DFT-r2SCAN predicts that Na migration by the interstitial mechanism in YOF (rhombohedral, charge +1) (remark: this method missed its lab check) has an E_mig (within the (0 0 1) plane) of 3.35 eV. r2SCAN+U predicts that the Mg3MnO8B2 (11-1) surface (space group C2/m, no. 12) (top layer O, then O and O) has a surface energy of 1.03 J/m^2. DFT-r2SCAN predicts that the (110) surface of IrO2 (space group Pa-3) (ending in O over Ir2O2) has an average surface stress (fxx + fyy)/2 (positive in tension) of 0.3 N/m. DFT-r2SCAN gives a single Ni ↔ Pt site swap in Pt3NiY2Si4 (space group P-4m2, no. 115) (charge: 0) a defect formation energy E_form of a closely spaced antisite pair of -0.10 eV. DFT-r2SCAN gives the (101) surface of SrAu2Al (space group Pnma) (ending in Au over Sr and Au) an average surface stress (fxx + fyy)/2 (positive in tension) of -0.2 N/m. DFT-HSE06 predicts that H_i in strontium zirconium trioxide (space group Pnma, no. 62) has a (+/-) defect level above the top of the valence band of 4.18 eV and a (+/-) defect level below the bottom of the conduction band of 1.13 eV. DFT-r2SCAN predicts that the Ir2HoSi2 (103) surface (space group I4/mmm, no. 139) (top layer Ir, then Si) has an average surface stress (fxx + fyy)/2 (positive in tension) of 0.1 N/m. r2SCAN with HSE06 band edges gives N on O's site in cubic BaSnO3 (space group Pm-3m) (in the growth that favours it most) a formation energy ΔEf with the Fermi level at the center of the bandgap of 2.84 eV.